DFT results

crystal	symmetry	system	theory	a [angstrom]	lattice parameter c [angstrom]	calculated density [g/cm3]	mean NN distance [angstrom]	minimum first-shell distance around Ga [angstrom]	maximum first-shell bond length around gallium [angstrom]	observed
Ga2S3 (digallium trisulfide)	No. 166	at 4.5 GPa	r²SCAN+D3(BJ)	3.477	24.81	4.519	2.366	2.306	2.306	Ga2S3 (Cc) at ambient pressure: density 3.7 g/cm³